| Crystal | Space group | Case | Theory | Remark | Ru-Al bond length (most elongated bond of this type) under a tensile strain of 0% [Å] | Ru-Al bond length (most elongated bond of this type) under a tensile strain of 1% [Å] | Ru-Al bond length (most elongated bond of this type) under a tensile strain of 2.5% [Å] | Ru-Al bond length (most elongated bond of this type) under a tensile strain of 5% [Å] | Ru-Al bond length (most elongated bond of this type) under a tensile strain of 7.5% [Å] | Ru-Al bond length (most elongated bond of this type) under a tensile strain of 10% [Å] |
|---|---|---|---|---|---|---|---|---|---|---|
| RuAl | Pm-3m | uniaxial tension along [111] superimposed on a constant hydrostatic pressure of 4 GPa, other stress components relaxed, stress and strain relative to the hydrostatic state | r2SCAN | run without spin, though a magnetic state lies lower at the highest stress | 2.567 | 2.592 | 2.631 | 2.695 | 2.759 | 2.823 |